Within r2SCAN, TiTaRh6 intermetallic (space group P4/mmm) is found to have a DOS at the Fermi level of 0.56 per eV per atom.
La4Rh2Sn intermetallic (space group Cc) was studied in r2SCAN, where its DOS at the Fermi level equals 0.67 per eV per atom.
Within r2SCAN, ordered Cu3Ge0.5Si0.5 (space group P4/mmm) is found to have a DOS at the Fermi level of 0.31 per eV per atom.
Zr2SnSb3 (space group P-4m2) was studied in r2SCAN, where its DOS at the Fermi level equals 0.33 per eV per atom.